- Pt2CuZn (space group Fm-3m), (110) surface, 4.2 Å film: GGA-PBEsol specific surface energy 1.75 J/m^2